* SrRu2O6 (space group No. 162): optB88-vdW atomic volume 13.7 Å³ per atom
* Ge3H10Cl2N2O4 (space group No. 2): MACE-MPA-0+D3(BJ) (machine-learned potential) bulk modulus B_0 21 GPa
* KS (space group No. 194), starting prototype: NiAs: DFT-LDA average DOS within approximately ±0.2 eV of the Fermi level 1.167 states/eV per atom, average electron speed at the Fermi level 2.716 10⁵ m/s
* MnRh5Cu2 (space group I4/mmm), -0.8% biaxial strain in the (100) plane: r2SCAN meta-GGA magnetization M 0.32 Bohr magnetons per atom
* Mn4TaNbO9 (space group No. 158): PET-OMat-S (machine-learned potential) stiffness matrix element C44 45.37 GPa, Poisson's ratio (Voigt–Reuss–Hill average) 0.328, isotropic aggregate V_P 6.039 km s⁻¹, v_t (polycrystal) 3.059 km s⁻¹, θ_D from elastic constants 443.3 K
* Ru2Co2Cu2AlGa (space group No. 99): DFT (PBEsol) unit-cell parameter a 2.920 Å, lattice constant c 11.34 Å, D_calc 9.338 g/cm³, average distance from each atom to its closest neighbor 2.478 Å
* MoPdGe2Si2 (space group R-3m): r2SCAN meta-GGA D_calc 6.674 g/cm³, average distance from each atom to its closest neighbor 2.543 Å, unit-cell parameter a 3.883 Å, lattice constant c 23.09 Å, average Mo-site bond length (8 nearest neighbors) 2.617 Å
* SmZn5 (space group P6/mmm): SevenNet-l3i5 (machine-learned potential) formation energy from the elements -0.31 eV/atom
* ZrNi2As2 (space group No. 139): PET-OMat-S (machine-learned potential) formation energy from the elements -0.53 eV/atom
* TaSi7C3Ge5 (space group No. 160): DFT (PBEsol) atomic volume 17.0 Å³ per atom
* Y4HfRh5 (space group No. 123), ε_[001] = +1%, uniaxial: PET-OMat-S (machine-learned potential) strain energy 0.500 meV/atom, uniaxial stress (+ tensile, − compressive) 0.799 GPa
* C12H12F12 (space group P-1): HSE06 hybrid DFT (remark: doubtful) directional harmonic mean hole mass ⟨1/m_h*⟩⁻¹ 6.606 mₑ
* SrCaCo4Al4N8 (space group No. 1): SevenNet-0 (machine-learned potential) formation energy from the elements -0.61 eV/atom
* HfFe2B2 (space group No. 139), (001) plane strained biaxially by +1.5%: DFT (PBEsol) magnetization M 0.00 Bohr magnetons per atom
* Sc3NiGa3Ge2 (space group No. 189): MACE-MPA-0 (machine-learned potential) (remark: without LO-TO splitting) highest optical phonon frequency at Γ 227 cm^-1
* C4H4N2O3 (space group No. 2), at p = 6 GPa: r²SCAN+D4 effective mass of electrons 1.59 mₑ
* C18H16S2 (space group No. 14), at p = 1.5 GPa: r²SCAN+D3(BJ) unit-cell parameter a 11.93 Å, b 7.548 Å, lattice constant c 7.548 Å, D_calc 1.537 g/cm³, average distance from each atom to its closest neighbor 1.189 Å, shortest center-to-vertex distance in the H coordination polyhedron 1.080 Å
* CdTe (space group No. 136): DD-RSH-CAM calculated E_g 1.69 eV; vs experimental value: CdTe (cubic, F-43m): band gap = 1.45 eV
* AgSn (space group Pm-3m): DFT-LDA atomic volume 20.8 Å³ per atom
* Rb2SbSeCl5 (space group No. 107), +3.38% shear deformation between [110] and [001]: TPSSh calculated E_g 1.08 eV
* Ga5AlN2As4 (space group No. 8), ε_[001] = -1.5%, uniaxial: r2SCAN meta-GGA (remark: doubtful: the average over energy may be far from the value at the Fermi level itself, and can even change the other way) average DOS within approximately ±0.4 eV of the Fermi level 0.025 states/eV per atom
* Ti3CoPd2Ge3 (space group Amm2), +1% biaxial strain in the (001) plane: PET-OMat-S (machine-learned potential) strain energy 2.107 meV/atom, mean in-plane stress (negative in compression) 2.235 GPa
* TaW3S4Se4 (space group No. 44), ε_biax = -2.4% in the (010) plane, all other strains zero: r²SCAN+D3(BJ) average distance from each atom to its closest neighbor 2.440 Å, shortest center-to-vertex distance in the S coordination polyhedron 2.392 Å, maximum distance from S to its first-shell neighbors 2.424 Å
* Ti2V2Cu3 (space group No. 156): r2SCAN meta-GGA atomic volume 13.4 Å³ per atom
* β-PbO (space group Pbcm), +2.4% biaxial strain in the (100) plane: revTPSS effective mass of electrons 0.34 mₑ
* TaW5Mo4 (space group No. 123), (001) plane strained biaxially by +3%: DFT-LDA (remark: doubtful) average DOS within approximately ±0.2 eV of the Fermi level 0.547 states/eV per atom
* Sc6Zn5In (space group Cmmm): r2SCAN meta-GGA D_calc 5.126 g/cm³, average distance from each atom to its closest neighbor 2.875 Å, unit-cell parameter a 4.766 Å, b 14.31 Å, lattice constant c 6.758 Å, average In-site bond length (14 nearest neighbors) 3.153 Å
* NiPbBr6 (space group No. 148): r2SCAN meta-GGA G_VRH 10.66 GPa, VRH Young's modulus 28.22 GPa, stiffness matrix element C11 39.32 GPa, stiffness matrix element C12 15.78 GPa, stiffness matrix element C13 21.51 GPa, stiffness matrix element C33 47.23 GPa
* CaNiN (space group P4/mmm), -0.8% uniaxial strain along [001]: mTASK average DOS within approximately ±0.2 eV of the Fermi level 0.419 states/eV per atom, average electron speed at the Fermi level 5.460 10⁵ m/s
* ordered Hf0.5Zr0.5Ga (space group No. 5), (100) plane strained biaxially by -4.5%: r2SCAN meta-GGA unit-cell parameter a 20.87 Å, b 5.198 Å, lattice constant c 5.198 Å, D_calc 9.641 g/cm³, average distance from each atom to its closest neighbor 2.572 Å, shortest center-to-vertex distance in the Hf coordination polyhedron 2.716 Å
* Ba3OS2 (space group No. 164), P3m1 ordering, 17% unlike pairs: r²SCAN0 calculated E_g 3.93 eV
* Fe3Pt2Ni5 (space group No. 123): SevenNet-l3i5 (machine-learned potential) stiffness matrix element C44 101.8 GPa, Poisson's ratio (Voigt–Reuss–Hill average) 0.337, isotropic aggregate V_P 5.012 km s⁻¹, v_t (polycrystal) 2.487 km s⁻¹, θ_D from elastic constants 361.7 K